{"compound": "Ra2AmF8", "space_group": "C2/m", "method": "HSE06 hybrid DFT", "theoretical minimum direct band gap [eV]": 3.49}
{"compound": "HTeO3", "space_group": "Pna21", "method": "r²SCAN+rVV10", "⟨q_Bader⟩(H) [e]": 0.65, "⟨q_Bader⟩(Te) [e]": 3.00, "⟨q_Bader⟩(O) [e]": -1.22}
{"compound": "Ac2ClF5", "space_group": "Immm", "method": "r2SCAN meta-GGA", "energy above the hull (EAH) [meV per atom]": 51, "cohesive energy per atom [eV per atom]": 5.84, "crystallographic density D_x [g/cm³]": 6.28, "energy of formation including the spin-orbit interaction [eV per atom]": -4.241}
{"compound": "Cs5N2I4", "space_group": "P2/m", "method": "r²SCAN+rVV10", "electron effective mass along the b axis [m0]": 1.6, "electron effective mass at 6° from the c axis [m0]": 3.5, "electron mass in a direction 6° away from the perpendicular to the b–c plane [m0]": 30}
{"compound": "Au6Zn2In", "space_group": "C2/m", "method": "r2SCAN meta-GGA", "electric field gradient V_zz at Zn [×10²¹ V/m²]": 3.73, "η_Q(Zn)": 0.10, "Zn quadrupolar coupling constant C_Q (absolute value) [MHz]": 11.0, "max. NQR freq. (Zn) [MHz]": 3.29, "electric field gradient V_zz at In [×10²¹ V/m²]": -12.1, "η_Q(In)": 0.27}
{"compound": "Sc2MnGa5", "space_group": "I4/mmm", "method": "r2SCAN meta-GGA", "remark": "metallic, and in good metals electrons carry most of the heat", "K/μ": 1.40, "longitudinal sound velocity v_L [km/s]": 5.26, "shear sound velocity [km/s]": 3.18, "Debye velocity [km/s]": 3.52, "Debye temperature θ_D [K]": 408, "minimal lattice thermal conductivity (k_min) [W/(m K)]": 0.98}
{"compound": "NaTl2PSe4", "space_group": "I-42m", "method": "r²SCAN+rVV10", "energy separation between the two highest valence bands [eV]": 0.35}
{"compound": "Na3AlBr6", "space_group": "Cmc21", "method": "r²SCAN+rVV10 shifted to the HSE06 gap", "energy at which direct absorption first reaches 1 per micrometre [eV]": 4.85, "theoretical absorption onset relative to the band gap [eV]": 0.50, "energy at which direct absorption first reaches 10 per micrometre [eV]": 6.22, "direct contribution to the absorption coefficient at 589 nm [per μm]": 0.00, "ideal solar cell efficiency for a 0.5 μm thick absorber with direct absorption only [%]": 0.0}
{"compound": "AcHgH2F8", "space_group": "P-1", "method": "r2SCAN meta-GGA", "effective mass of electrons [m0]": 20.00}
{"compound": "Ba2CaYCo8O14", "space_group": "P1", "method": "r²SCAN+U", "K/μ": 3.22, "longitudinal sound velocity v_L [km/s]": 5.59, "shear sound velocity [km/s]": 2.62, "Debye velocity [km/s]": 2.95, "Debye temperature θ_D [K]": 368, "minimal lattice thermal conductivity (k_min) [W/(m K)]": 1.1}
{"compound": "Fe6Zn2CN", "space_group": "C2/m", "method": "r2SCAN meta-GGA", "⟨q_Bader⟩(Fe) [e]": 0.53, "⟨q_Bader⟩(Zn) [e]": -0.08, "⟨q_Bader⟩(C) [e]": -1.49, "⟨q_Bader⟩(N) [e]": -1.53}
{"compound": "SiO2", "space_group": "Imma", "method": "r2SCAN meta-GGA", "number of 3p electrons per silicon atom in filled states": 0.9, "normalized first moment of the occupied Si 3p projected density of states about the VBM [eV]": -4.78, "number of 2p electrons per oxygen atom in filled states": 5.2, "normalized first moment of the occupied O 2p projected density of states about the VBM [eV]": -2.90}